Relaxed structures from a DFT study of interstitial O near the interface of Si4O5N2 on Si(001)

They can include metastable forms and reference structures, such as a clean host or a free molecule. Learned potentials proposed many of the starting structures, and made any amorphous part.

A periodic cell (H6N22O55Si154, charge +1, net moment 1 μB), relaxed in HSE06:
237
Lattice="11.5491 0 0 0 11.5491 0 -0.5436 -0.5228 28.8671" pbc="T T T"
O 10.911 7.279 0.155
O 0.388 11.351 0.339
O 3.299 11.322 0.358
Si 10.295 11.417 0.515
Si 9.296 3.834 0.574
O 5.154 6.028 0.62
Si 4.941 11.248 0.63
Si 2.197 3.563 0.656
Si 4.576 7.536 0.678
Si 5.184 3.29 0.823
Si 9.47 7.439 0.988
Si 2.274 7.584 1.034
Si 1.841 11.352 1.14
Si 9.56 1.788 1.831
O 5.548 8.074 1.87
Si 1.795 5.523 2.044
Si 9.548 9.569 1.967
Si 5.483 1.462 2.14
Si 5.468 5.235 2.054
Si 1.838 1.835 2.249
Si 9.376 5.516 2.23
Si 5.528 9.663 2.309
Si 1.812 9.416 2.399
Si 7.58 1.72 3.269
Si 11.352 1.863 3.421
Si 7.392 5.601 3.425
Si 11.399 5.555 3.431
Si 7.616 9.652 3.399
Si 3.645 5.556 3.518
Si 11.328 9.458 3.523
Si 3.699 1.724 3.637
Si 3.679 9.566 3.756
Si 7.495 3.649 4.741
Si 7.496 7.61 4.709
Si 7.582 -0.065 4.826
Si 11.354 7.495 4.817
Si 11.359 11.449 4.793
Si 3.696 3.685 4.926
Si 11.374 3.707 4.869
Si 3.695 7.508 4.886
Si 3.64 11.448 5.066
Si 9.403 7.533 6.136
Si 9.472 -0.1 6.2
Si 1.742 3.686 6.24
Si 5.642 3.675 6.217
Si 9.411 3.704 6.165
Si 1.73 7.535 6.189
Si 5.639 7.556 6.186
Si 5.659 11.429 6.228
Si 1.661 -0.109 6.261
Si 9.417 5.632 7.54
Si 1.709 9.475 7.537
Si 9.444 9.478 7.506
Si 1.719 1.788 7.616
Si 5.62 1.776 7.594
Si 9.453 1.803 7.571
Si 1.741 5.63 7.581
Si 5.641 5.628 7.553
Si 5.615 9.481 7.552
Si 3.675 1.762 8.919
Si 7.533 1.775 8.935
Si 3.694 5.639 8.915
Si 7.53 5.636 8.943
Si 11.349 5.638 8.924
Si 3.648 9.498 8.868
Si 7.538 9.488 8.902
Si 11.352 9.489 8.899
Si 11.359 1.788 8.957
Si -0.178 -0.154 10.299
Si 3.656 -0.161 10.272
Si 7.521 -0.149 10.286
Si -0.176 3.706 10.292
Si 3.678 3.686 10.259
Si 7.518 3.695 10.274
Si -0.176 7.592 10.267
Si 3.655 7.599 10.251
Si 7.527 7.581 10.275
Si 5.574 -0.151 11.63
Si 9.441 -0.141 11.649
Si 1.766 3.67 11.637
Si 5.593 3.696 11.626
Si 9.436 3.656 11.616
Si 9.459 7.611 11.623
Si 5.579 7.664 11.605
Si 1.758 -0.161 11.67
Si 1.742 7.569 11.652
Si 9.492 5.622 12.846
Si 5.52 5.702 12.849
Si 1.743 1.76 13.046
Si 5.571 1.756 12.991
Si 9.434 1.76 13.034
Si 1.752 5.6 12.964
Si 9.418 9.518 13.037
Si 1.797 9.478 13.063
Si 5.624 9.545 13.078
Si 7.512 5.785 14.029
Si -0.203 5.446 14.275
Si 3.679 5.686 14.327
Si -0.189 9.458 14.346
Si -0.196 1.697 14.418
Si 7.478 1.724 14.371
Si 3.684 1.798 14.406
Si 3.728 9.499 14.482
Si 7.546 9.639 14.506
Si 7.326 3.865 15.261
Si -0.189 7.427 15.479
Si 7.511 7.555 15.571
Si 3.653 3.772 15.711
Si -0.197 -0.238 15.798
Si 3.724 -0.092 15.813
Si -0.282 3.578 15.821
Si 3.764 7.544 15.83
Si 7.609 -0.005 16.058
Si 9.051 3.855 16.738
Si 5.634 4.451 16.786
Si 9.458 7.087 16.771
Si 5.774 6.808 16.945
Si 1.662 7.228 16.862
Si 1.729 0.151 17.031
H 1.68 1.647 16.954
Si 1.736 4.095 17.065
Si 5.56 -0.029 17.32
N 9.263 5.428 17.388
O 1.692 5.692 17.397
Si 9.678 -0.042 17.483
O 8.287 2.75 17.754
O 1.35 8.201 18.127
O 5.342 10.12 18.203
O 6.043 3.951 18.325
N 5.634 1.351 18.434
N 9.751 7.621 18.406
O 9.471 10.216 18.437
O 10.243 1.1 18.548
O 2.036 3.441 18.518
O 6.284 6.987 18.493
Si 6.893 2.595 18.601
Si 9.661 5.994 18.936
Si 1.835 -0.041 19.395
O 11.066 5.391 19.45
Si 9.384 8.931 19.418
N 3.555 -0.096 19.611
O 3.406 8.679 19.585
Si 4.42 9.948 19.556
Si 1.788 8.446 19.662
Si 4.537 1.32 19.812
Si 7.124 7.074 19.885
N 1.025 1.451 20.012
N 7.798 8.67 20.013
Si 10.849 1.3 20.064
O 7.406 2.31 20.096
Si 1.921 2.982 20.062
N 8.456 5.925 20.12
N 1.189 10.032 20.111
O 1.315 7.105 20.532
N 3.475 2.495 20.623
O 10.382 9.022 20.743
O 7.566 -0.302 20.819
Si 0.425 5.701 20.756
O 5.415 9.717 20.804
O 10.559 -0.021 20.935
O 10.143 2.488 20.911
O 1.328 4.306 20.898
H 6.116 6.859 20.925
Si 7.016 9.748 21.072
Si 7.055 1.185 21.233
Si -0.122 10.201 21.207
N 5.379 1.153 21.346
Si 9.014 5.655 21.722
N 10.758 5.891 22.006
H 2.952 0.455 22.116
Si 3.895 1.575 22.101
O 8.644 4.165 22.22
Si 9.252 2.675 22.275
O 7.987 1.669 22.457
O 8.089 6.697 22.55
O 7.306 9.267 22.602
O 0.502 10.371 22.702
Si 7.218 7.815 23.315
O 5.632 7.433 23.372
O 10.16 2.439 23.58
O 3.959 2.024 23.665
H 1.286 4.772 23.711
Si 10.96 6.174 23.701
O 10.801 7.753 24.072
Si 0.995 10.889 24.183
H 7.071 4.38 24.333
N 0.849 5.462 24.305
O 2.499 -0.063 24.385
O 9.643 5.551 24.436
O 3.225 8.086 24.354
O 0.043 0.551 24.651
Si 4.706 7.51 24.696
Si 3.578 1.027 24.93
N 7.822 7.748 24.918
Si 10.473 1.661 24.955
N 0.878 9.481 25.143
N 7.112 4.95 25.165
Si 8.383 6.089 25.303
O 4.9 0.245 25.439
O 4.609 6.024 25.375
Si 10.906 8.75 25.351
O 9.784 9.903 25.462
O 9.198 0.911 25.615
Si 2.193 8.492 25.558
N 5.372 8.612 25.838
O 10.983 2.771 26
Si 1.341 5.541 25.957
Si 7.054 8.826 26.04
N 7.267 10.547 26.045
O 3.042 1.947 26.148
Si 5.74 5.143 26.165
O 1.806 7.064 26.222
Si 8.895 11.009 26.26
O 2.47 4.461 26.386
Si 5.922 -0.092 26.666
O 10.888 7.902 26.721
O 2.953 9.356 26.679
N 5.098 3.675 26.799
N 8.871 6.154 26.93
Si 3.403 3.291 27.009
N 0 5.245 27.005
Si 4.45 9.09 27.188
O 6.464 1.29 27.315
Si -0.405 3.612 27.356
O 6.299 6.02 27.423
Si 10.458 6.502 27.417
O 7.454 8.371 27.553
Si 6.07 2.749 27.928
Si 7.632 6.788 27.933
N 5.091 10.529 27.899
O 9.223 11.014 27.855
O 0.708 2.837 28.223
O 9.884 3.599 28.337
O 4.38 7.895 28.256
O 7.424 3.419 28.5
H 1.21 7.297 28.547
N 3.185 2.999 28.732

A periodic cell (H12N44O109Si308), relaxed in HSE06:
473
Lattice="11.5491 11.5491 0 -11.5491 11.5491 0 -0.5436 -0.5228 28.8671" pbc="T T T"
O -0.632 7.279 0.151
O -0.636 18.831 0.168
O -8.247 11.316 0.348
O 3.301 11.319 0.35
O -11.159 11.351 0.333
O 0.391 11.352 0.33
Si -1.25 11.417 0.519
Si 10.299 11.415 0.528
Si -2.245 3.828 0.574
O 5.154 6.029 0.619
Si -6.607 11.243 0.638
Si 4.942 11.248 0.637
Si -2.251 15.38 0.583
O 5.152 17.577 0.615
Si 2.199 3.565 0.669
Si -6.976 7.535 0.679
Si 4.575 7.537 0.683
Si 2.195 15.112 0.66
Si -6.364 14.84 0.835
Si 5.183 14.84 0.831
Si -2.071 7.441 0.992
Si 2.275 7.584 1.042
Si -2.077 18.993 1.005
Si 2.274 19.133 1.043
Si -9.704 11.35 1.142
Si 1.844 11.351 1.141
Si -1.985 13.334 1.832
Si 9.566 13.335 1.833
O -5.996 8.072 1.864
O 5.552 8.073 1.869
Si 1.796 5.524 2.045
Si -1.994 9.57 1.968
Si 9.555 9.572 1.978
Si 1.794 17.07 2.042
Si -6.066 13.007 2.139
Si 5.483 13.01 2.139
Si -6.081 16.786 2.058
Si 5.468 16.785 2.054
Si -2.166 5.513 2.226
Si -9.705 13.378 2.246
Si 1.842 13.38 2.242
Si -2.174 17.063 2.234
Si -6.016 9.662 2.305
Si 5.533 9.665 2.305
Si 1.816 9.422 2.397
Si 1.817 20.971 2.399
Si -3.969 13.268 3.271
Si 7.582 13.269 3.271
Si -0.189 1.859 3.425
Si -4.153 5.601 3.422
Si -0.148 5.557 3.436
Si -3.93 9.648 3.397
Si 7.617 9.65 3.402
Si -0.191 13.408 3.422
Si -0.15 17.105 3.436
Si -4.158 17.151 3.431
Si 3.647 5.56 3.523
Si -0.213 9.452 3.526
Si 3.648 17.109 3.52
Si -0.211 21.001 3.53
Si -7.848 13.272 3.642
Si 3.7 13.274 3.639
Si -7.861 9.566 3.755
Si 3.687 9.567 3.754
Si -4.049 7.606 4.71
Si 7.497 7.609 4.714
Si -4.053 15.195 4.743
Si 7.499 15.197 4.741
Si -0.194 7.495 4.82
Si -0.186 11.448 4.79
Si 11.364 11.448 4.793
Si -3.967 11.481 4.824
Si 7.582 11.484 4.826
Si -0.194 19.043 4.822
Si -0.17 3.704 4.869
Si 3.696 7.514 4.885
Si -7.851 15.234 4.926
Si 3.7 15.234 4.924
Si -0.172 15.252 4.868
Si 3.697 19.061 4.884
Si -7.907 11.448 5.063
Si 3.641 11.451 5.061
Si -2.142 7.53 6.141
Si -2.143 19.079 6.142
Si -2.134 3.701 6.167
Si 1.746 3.683 6.244
Si 1.734 7.533 6.193
Si -5.908 7.554 6.188
Si 5.639 7.555 6.191
Si -5.89 11.425 6.227
Si -2.073 11.444 6.196
Si 5.658 11.428 6.227
Si 9.477 11.444 6.198
Si -5.907 15.222 6.221
Si -2.136 15.249 6.167
Si 1.746 15.233 6.24
Si 5.646 15.223 6.219
Si 1.734 19.081 6.193
Si -9.883 11.436 6.261
Si 1.666 11.435 6.259
Si -2.129 5.629 7.545
Si -2.103 9.477 7.509
Si 1.708 9.475 7.538
Si 9.444 9.478 7.511
Si -2.131 17.177 7.544
Si 1.709 21.023 7.537
Si 1.721 1.782 7.619
Si -5.9 5.627 7.555
Si 1.745 5.629 7.584
Si -5.93 9.48 7.554
Si 5.616 9.482 7.554
Si -5.928 13.318 7.595
Si -2.098 13.344 7.573
Si 1.722 13.332 7.614
Si 5.628 13.319 7.596
Si 9.456 13.345 7.573
Si -5.903 17.176 7.557
Si 1.745 17.177 7.582
Si -4.015 5.631 8.949
Si -0.195 5.634 8.929
Si 3.697 5.635 8.92
Si -7.9 9.496 8.869
Si -4.006 9.487 8.907
Si -0.192 9.488 8.903
Si 3.648 9.498 8.871
Si 7.537 9.489 8.908
Si -7.872 13.305 8.924
Si -4.019 13.315 8.94
Si 3.68 13.307 8.917
Si 7.54 13.315 8.941
Si -4.017 17.18 8.948
Si -0.196 17.183 8.925
Si 3.699 17.183 8.916
Si -0.192 21.036 8.901
Si -0.187 1.783 8.963
Si -0.187 13.333 8.956
Si -0.176 -0.161 10.309
Si -4.023 3.686 10.278
Si -0.174 3.701 10.299
Si -7.889 7.598 10.251
Si -4.015 7.581 10.28
Si -0.175 7.591 10.273
Si 3.658 7.599 10.255
Si 7.528 7.582 10.278
Si -7.891 11.381 10.281
Si -4.028 11.393 10.304
Si -0.177 11.394 10.305
Si 3.661 11.387 10.277
Si 7.528 11.394 10.307
Si -7.867 15.229 10.264
Si -4.031 15.235 10.276
Si -0.175 15.248 10.292
Si 3.686 15.229 10.259
Si -0.175 19.139 10.269
Si -2.109 3.652 11.621
Si 1.77 3.665 11.641
Si -2.085 7.607 11.63
Si -5.966 7.664 11.603
Si 5.581 7.662 11.608
Si -5.98 11.385 11.648
Si 5.573 11.403 11.644
Si -5.954 15.24 11.629
Si -2.113 15.198 11.611
Si 1.771 15.213 11.63
Si 5.6 15.237 11.624
Si 1.746 19.112 11.648
Si -2.089 19.159 11.621
Si 1.745 7.565 11.655
Si -9.788 11.378 11.682
Si -2.103 11.411 11.663
Si 1.763 11.389 11.674
Si 9.452 11.392 11.673
Si -6.007 5.699 12.837
Si -2.066 17.168 12.831
Si -2.053 5.618 12.856
Si 5.526 5.699 12.853
Si -2.111 1.756 13.043
Si 1.757 5.595 12.97
Si -2.122 9.517 13.047
Si -5.974 13.3 12.998
Si -2.105 13.317 13.049
Si 5.565 13.312 13.011
Si 1.756 17.141 12.955
Si 1.745 1.754 13.053
Si -9.75 9.462 13.075
Si -5.936 9.526 13.103
Si 1.801 9.477 13.065
Si 5.631 9.543 13.086
Si 9.444 9.494 13.068
Si 1.747 13.311 13.051
Si -4.031 5.781 14.032
Si -4.034 17.329 14.023
Si -0.213 16.99 14.24
Si -0.198 5.446 14.275
Si 3.685 5.684 14.327
Si 3.698 17.225 14.295
Si -0.193 1.69 14.423
Si -0.177 9.465 14.352
Si -7.861 13.34 14.407
Si -4.067 13.279 14.373
Si -0.182 13.268 14.431
Si 7.48 13.274 14.374
Si 3.673 13.371 14.428
Si -0.159 20.96 14.389
Si -7.838 9.457 14.518
Si 3.733 9.499 14.485
Si -4.001 9.634 14.507
Si 7.556 9.629 14.511
Si -4.227 3.863 15.269
Si -4.212 15.418 15.271
Si -0.177 7.429 15.483
Si -0.13 18.909 15.525
Si 7.531 7.542 15.574
Si -4.034 7.553 15.577
Si 3.649 3.769 15.716
Si 3.607 15.365 15.733
Si -0.282 3.576 15.826
Si 3.773 7.542 15.836
Si -11.743 11.297 15.801
Si -0.188 11.329 15.8
Si -7.82 11.444 15.81
Si 3.73 11.465 15.81
Si -0.266 15.169 15.825
Si -7.815 7.469 15.858
Si -3.936 11.543 16.053
Si 7.617 11.54 16.057
Si -2.494 3.863 16.733
Si -2.485 15.405 16.741
Si -2.083 7.097 16.766
Si -5.917 15.995 16.784
Si 5.619 15.998 16.784
Si -2.07 18.619 16.768
Si -5.774 6.799 16.938
Si 5.787 6.801 16.941
Si 1.674 7.226 16.863
Si 1.689 18.422 16.911
Si -9.813 11.7 17.018
Si 1.741 11.742 17.022
H -9.865 13.195 16.964
H 1.724 13.243 16.998
Si 1.733 4.095 17.064
Si 1.701 15.926 17.05
Si -5.982 11.511 17.312
Si 5.569 11.521 17.311
N -2.278 5.437 17.386
O 1.699 5.692 17.411
N -2.265 16.969 17.416
Si -1.874 11.515 17.469
Si 9.676 11.503 17.476
O -3.253 2.762 17.763
O -3.262 14.295 17.752
O 1.356 8.207 18.125
O -6.196 10.111 18.201
O 5.346 10.13 18.211
O 1.391 19.369 18.226
O -5.51 15.493 18.327
O 6.038 15.505 18.328
N -1.785 7.629 18.408
O -2.076 10.228 18.434
O 9.466 10.222 18.449
N -5.914 12.889 18.434
N 5.643 12.907 18.423
N -1.801 19.178 18.403
O -1.304 1.096 18.544
O 2.032 3.431 18.517
O -5.267 6.984 18.493
O 6.298 6.98 18.495
O -1.312 12.662 18.535
O 1.981 15.28 18.542
Si -4.657 14.139 18.594
Si 6.898 14.153 18.595
Si -1.878 6 18.929
Si -1.862 17.557 18.95
O -0.477 5.391 19.449
Si -2.159 8.942 19.41
Si -9.709 11.474 19.37
Si 1.839 11.536 19.367
Si -2.169 20.48 19.416
Si -7.121 9.933 19.548
O -0.431 17.005 19.469
O -8.129 8.659 19.564
O 3.407 8.696 19.59
Si 4.419 9.966 19.558
N -7.992 11.432 19.614
N 3.556 11.474 19.608
Si 1.788 8.462 19.657
Si 1.814 19.908 19.682
Si -7.011 12.853 19.808
Si 4.536 12.892 19.787
Si -4.418 7.072 19.875
N 1.037 13.068 19.943
Si -4.414 18.621 19.883
N 1.034 1.423 20.006
N -3.744 8.669 20.007
N 7.794 8.675 20.019
N -10.363 9.968 20.048
Si -0.687 12.889 20.035
Si 1.919 14.611 20.022
Si -0.692 1.276 20.057
Si 1.921 2.965 20.057
N -3.084 5.928 20.115
N 1.194 10.057 20.1
O -4.143 13.855 20.092
O 7.403 13.866 20.096
N -3.071 17.483 20.132
O 1.317 7.115 20.529
N -8.074 14.028 20.622
N 3.477 14.091 20.567
O -1.169 9.059 20.742
O 1.357 18.649 20.68
O -1.168 20.544 20.744
Si 0.435 5.702 20.751
O -6.13 9.703 20.801
O 5.409 9.728 20.812
O -3.978 11.24 20.814
O 7.551 11.255 20.833
Si 0.435 17.261 20.82
O -1.402 2.454 20.919
O 1.33 4.298 20.893
H 6.13 6.847 20.925
H -5.418 6.859 20.924
O 10.579 11.493 20.914
O -0.951 11.576 20.927
O -1.404 14.066 20.895
O 1.319 15.859 20.968
Si -4.529 9.74 21.066
Si 7.009 9.751 21.077
Si -0.112 10.229 21.198
Si -4.489 12.728 21.225
Si 7.038 12.747 21.233
Si -0.1 21.712 21.178
N -6.165 12.691 21.344
N 5.36 12.731 21.334
Si -2.527 5.657 21.715
Si -2.541 17.203 21.738
N -0.783 5.893 22.003
N -0.805 17.434 22.036
H -8.586 11.987 22.118
H 2.891 12.087 22.079
Si -7.649 13.111 22.098
Si 3.873 13.175 22.068
O -2.891 4.162 22.205
O -2.914 15.71 22.229
Si -2.3 2.668 22.273
Si -2.292 14.225 22.266
O -3.55 13.209 22.445
O -3.455 6.692 22.549
O 7.97 13.228 22.459
O -4.238 9.261 22.598
O 7.301 9.264 22.607
O -3.468 18.242 22.564
O -11.001 10.35 22.665
O 0.505 10.385 22.698
Si -4.326 7.81 23.313
Si 7.214 7.815 23.324
O -5.913 7.429 23.371
O 5.628 7.431 23.378
O -1.401 2.438 23.585
O 3.953 13.593 23.643
O -1.381 13.981 23.569
H 1.279 4.763 23.712
Si -0.584 6.176 23.699
O -7.588 13.569 23.66
H 1.265 16.307 23.727
Si -0.599 17.718 23.727
O -0.744 7.757 24.066
O -0.762 19.298 24.092
Si -10.547 10.878 24.158
Si 1.002 10.897 24.18
H -4.474 4.379 24.334
N 0.854 5.464 24.302
O -8.319 8.08 24.348
N 0.845 17.011 24.318
O -1.902 5.553 24.434
O 3.225 8.084 24.353
O -9.051 11.488 24.383
O 2.509 11.495 24.367
H -4.473 15.926 24.354
O -1.915 17.091 24.457
O 0.032 0.532 24.606
Si -6.838 7.506 24.696
Si 4.705 7.51 24.705
O 0.055 12.107 24.659
N -3.723 7.748 24.916
Si -7.969 12.576 24.931
Si 3.584 12.592 24.913
N -3.731 19.3 24.927
Si -1.069 1.652 24.952
Si -1.072 13.214 24.954
N 0.882 9.484 25.136
N 0.881 21.025 25.129
N -4.433 4.95 25.165
N -4.439 16.502 25.181
Si -3.162 6.09 25.304
Si -0.64 8.753 25.347
Si -3.172 17.643 25.321
O -6.934 6.021 25.373
O 4.609 6.028 25.388
O -6.648 11.792 25.438
O 4.907 11.812 25.427
Si -0.641 20.301 25.364
O -1.762 9.905 25.46
O 9.786 9.903 25.475
Si -9.351 8.491 25.551
Si 2.193 8.492 25.557
O -2.346 12.459 25.609
O 9.211 12.458 25.627
N -6.174 8.611 25.836
N 5.369 8.618 25.841
O -0.532 2.754 25.991
Si 1.343 5.538 25.957
Si -4.493 8.826 26.039
Si 7.05 8.831 26.048
N -4.28 10.548 26.043
N 7.266 10.552 26.046
O -0.572 14.331 25.996
Si 1.342 17.092 25.969
O -8.504 13.499 26.145
O 3.044 13.509 26.131
Si -5.804 5.141 26.168
O 1.806 7.063 26.219
Si -5.81 16.694 26.181
O 1.81 18.616 26.221
Si -2.651 11.01 26.262
Si 8.895 11.009 26.274
O 2.473 4.461 26.384
O 2.474 16.017 26.391
O -0.656 7.898 26.712
O -8.591 9.362 26.665
O 2.951 9.359 26.676
Si -5.628 11.456 26.67
Si 5.918 11.464 26.664
O -0.649 19.458 26.736
N -6.451 15.226 26.807
N 5.101 15.225 26.802
N -2.674 6.155 26.928
N -2.676 17.717 26.942
N -0.001 5.239 26.997
Si -8.145 14.84 27.019
Si 3.405 14.842 27.015
N 0 16.799 27.012
Si -7.098 9.09 27.189
Si 4.447 9.095 27.194
O -5.087 12.841 27.312
O 6.464 12.845 27.312
Si -0.398 3.602 27.352
O -5.244 6.023 27.421
Si -1.087 6.5 27.416
Si -0.406 15.163 27.361
O -5.246 17.577 27.432
Si -1.088 18.058 27.432
O -4.089 8.371 27.55
O 7.449 8.379 27.561
Si -3.911 6.788 27.937
N -6.456 10.527 27.898
N 5.087 10.537 27.894
O -2.324 11.016 27.854
O 9.217 11.01 27.867
Si -5.48 14.297 27.94
Si 6.07 14.3 27.939
Si -3.917 18.346 27.95
O 0.714 2.84 28.228
O -7.178 7.889 28.248
O 0.711 14.386 28.218
O -1.672 3.58 28.312
O 4.376 7.896 28.256
O -1.667 15.15 28.337
O -4.123 3.421 28.506
H 1.217 7.291 28.55
O -4.121 14.965 28.5
H 1.214 18.844 28.553
N -8.363 14.549 28.736
N 3.185 14.545 28.73
